Q: What does DFT (r2SCAN) give for tetragonal HfZr2InB (P4/mmm)?
A: The modulus of rigidity (G) is 88.0 GPa, the Young's modulus is 213 GPa, the ν is 0.21, the ρ_calc is 8.12 g/cm3, the bulk modulus B is 123 GPa and the A^U is 0.23.

Task: estimate the DFT (r2SCAN) result for tetragonal V3Mo2Al (P4/mmm).
Answer: modulus of rigidity (G) 85.7 GPa, Young's modulus 222 GPa, ν 0.29, ρ_calc 7.11 g/cm3, bulk modulus B 176 GPa and A^U 0.23

Q: What does DFT (r2SCAN) give for orthorhombic TaAlB4 (Immm)?
A: The modulus of rigidity (G) is 183 GPa, the Young's modulus is 441 GPa, the ν is 0.21, the ρ_calc is 7.86 g/cm3, the bulk modulus B is 245 GPa and the A^U is 0.36.

Q: What does r2SCAN+rVV10 give for C12H14N2O6P2Zn (P-1)?
A: The modulus of rigidity (G) is 12.5 GPa, the Young's modulus is 31.8 GPa, the ν is 0.27, the ρ_calc is 1.96 g/cm3, the bulk modulus B is 21.8 GPa and the A^U is 1.6.

Task: estimate the r2SCAN+rVV10 result for Y6IrBi2 (P-62m).
Answer: modulus of rigidity (G) 29.4 GPa, Young's modulus 76.9 GPa, ν 0.31, ρ_calc 7.55 g/cm3, bulk modulus B 67.2 GPa and A^U 0.95

Task: estimate the DFT (r2SCAN) result for orthorhombic FeRh6Ga5 (Cmmm).
Answer: modulus of rigidity (G) 83.5 GPa, Young's modulus 222 GPa, ν 0.33, ρ_calc 10.5 g/cm3, bulk modulus B 215 GPa and A^U 0.16

Task: estimate the DFT (r2SCAN) result for orthorhombic BaRhIn2 (Cmcm).
Answer: modulus of rigidity (G) 24.3 GPa, Young's modulus 62.3 GPa, ν 0.28, ρ_calc 7.46 g/cm3, bulk modulus B 41.7 GPa and A^U 1.7

Task: estimate the DFT (r2SCAN) result for triclinic ordered Hf0.875Ti0.125O2 (P-1).
Answer: modulus of rigidity (G) 97.0 GPa, Young's modulus 251 GPa, ν 0.29, ρ_calc 9.49 g/cm3, bulk modulus B 192 GPa and A^U 0.59

Q: What does r2SCAN+rVV10 give for monoclinic PtTiF6 (C2/m)?
A: The modulus of rigidity (G) is 15.7 GPa, the Young's modulus is 41.3 GPa, the ν is 0.32, the ρ_calc is 5.55 g/cm3, the bulk modulus B is 31.4 GPa and the A^U is 5.2.

Q: What does DFT (r2SCAN) give for tetragonal Ba2Ca2Mg (I4/mmm)?
A: The modulus of rigidity (G) is 9.0 GPa, the Young's modulus is 22.5 GPa, the ν is 0.25, the ρ_calc is 2.66 g/cm3, the bulk modulus B is 14.7 GPa and the A^U is 2.2.

Task: estimate the DFT (r2SCAN) result for half-Heusler ZrCoAs.
Answer: modulus of rigidity (G) 89.9 GPa, Young's modulus 228 GPa, ν 0.27, ρ_calc 7.65 g/cm3, bulk modulus B 163 GPa and A^U 0.05

Task: estimate the r2SCAN+U result for Cs2NaMnF6 (C2/m).
Answer: modulus of rigidity (G) 18.3 GPa, Young's modulus 47.2 GPa, ν 0.29, ρ_calc 4.42 g/cm3, bulk modulus B 37.7 GPa and A^U 0.12

Q: What does DFT (r2SCAN) give for Ca3Au2Si3 (Cmcm)?
A: The modulus of rigidity (G) is 37.1 GPa, the Young's modulus is 88.7 GPa, the ν is 0.20, the ρ_calc is 5.61 g/cm3, the bulk modulus B is 42.6 GPa and the A^U is 0.74.

Q: What does r2SCAN+rVV10 give for rhombohedral Eu2PBr (R-3m)?
A: The modulus of rigidity (G) is 26.9 GPa, the Young's modulus is 65.3 GPa, the ν is 0.21, the ρ_calc is 6.08 g/cm3, the bulk modulus B is 37.7 GPa and the A^U is 0.79.

Q: What does DFT (r2SCAN) give for orthorhombic Ba2Pd5In4 (Fmmm)?
A: The modulus of rigidity (G) is 24.5 GPa, the Young's modulus is 65.9 GPa, the ν is 0.34, the ρ_calc is 8.00 g/cm3, the bulk modulus B is 67.5 GPa and the A^U is 0.61.

Q: What does DFT (r2SCAN) give for orthorhombic RuCuZnGa (Pmmm)?
A: The modulus of rigidity (G) is 70.5 GPa, the Young's modulus is 187 GPa, the ν is 0.32, the ρ_calc is 9.51 g/cm3, the bulk modulus B is 177 GPa and the A^U is 2.1.